Calculated properties

the reaction SiCl3I* → SiCl2I* + Cl* on Si/Ti-terminated C54-TiSi2(131) (axes a < b < c) was studied in rev-vdW-DF2 (remark: it probably has a faster way to split; further bonds break past the saddle), where its Si-Cl distance in the transition state (breaking bond) equals 2.72 Å, its magnitude of the transition state's imaginary frequency (rigid slab) equals 13 cm-1, its net Bader charge on the adsorbate in the transition state equals -1.03 e and its zero-point correction to the forward barrier equals -0.01 eV. Within PW6B95-D3(BJ)//ωB97X-D3(BJ), gaseous Pt(OH)F5 (remark: the singlet is spin-contaminated, so the true gap may be twice this; strong spin-orbit coupling is left out) is found to have an energy of the singlet relative to the triplet of 10.1 kJ/mol.